Computed values

HfSiC2 [Pmc21, no. 26] by r2SCAN → volume per atom 12.7 Å³ per atom
gamma′-Co4N, uniaxially strained by -2% along [001] by HSE06 → magnetic moment 1.38 μ_B/atom
MoVS2Te2 [R3m, no. 160] by r2SCAN+D3(BJ) → ρ 6.013 g/cc, average nearest-neighbour interatomic distance 2.495 Å, a-axis length 3.371 Å, lattice constant c 39.25 Å, mean distance between the vanadium site and the 6 closest atoms 2.525 Å
Cu3N [Pm-3m, no. 221] by r2SCAN → calculated band gap 0.23 eV [lab value: optical gap = 1.92 eV (anti-ReO3, UV-vis absorption)]
Pb3Sn2Si3 [Amm2, no. 38], under biaxial strain of +1.5% in the (001) plane, other dimensions fixed by r2SCAN → E_strained − E_unstrained 4.361 meV/atom, mean in-plane normal stress in the tension-positive convention 1.452 GPa
WZnN2 [P63/mmc, no. 194] by TASK → calculated minimum direct band gap 2.022 eV
NiAu [Pm-3m] by PBEsol+DMFT → maximum long-time d-shell magnetic moment in the paramagnetic phase 0.392 Bohr magnetons, largest unscreened (instantaneous) d-shell local moment 1.010 Bohr magnetons, QP mass enhancement 2.682
MoMg2N3 [C2/c, no. 15] by SevenNet-l3i5 (machine-learned potential) → bulk elastic modulus 120 GPa